DFT (r2SCAN) predicts that TiFe$_2$BaO$_6$ in R3 (uniaxial [0001] strain of -1%) has a lattice constant a of 5.355 Å, a unit-cell parameter c of 14.15 Å, a density of 5.568 g/cm^3, an average nearest-neighbor distance of 2.010 Å, a shortest O–neighbor distance in the first coordination shell of 1.922 Å and a longest O bond length in the first coordination shell of 2.195 Å.
When unstrained Fe2Nb (Laves, P63/mmc) is measured, a = 4.82, c = 7.87 Å (phase within Nd-Fe-B magnet alloy). DFT (PBEsol) gives C14 Fe$_2$Nb ((0001) biaxial strain, ε = -4.5%) (remark: doubtful) a lattice constant a of 4.504 Å, a unit-cell parameter c of 8.063 Å, a density of 9.595 g/cm^3, an average nearest-neighbor distance of 2.396 Å, a shortest Fe–neighbor distance in the first coordination shell of 2.215 Å and a longest Fe bond length in the first coordination shell of 2.410 Å.
PBE+D3(BJ) predicts that Pt$_3$NbS$_6$Se$_2$ in P2/m (pressurized to 2 GPa) has a lattice constant a of 5.014 Å, a b lattice parameter of 3.549 Å, a unit-cell parameter c of 12.12 Å, a density of 7.917 g/cm^3, an average nearest-neighbor distance of 2.425 Å and a shortest Pt–neighbor distance in the first coordination shell of 2.381 Å.
DFT (PBE) predicts that SnRh in P6$_3$/mmc has a lattice constant a of 3.954 Å, a unit-cell parameter c of 5.776 Å, a density of 9.409 g/cm^3 and an average nearest-neighbor distance of 2.701 Å.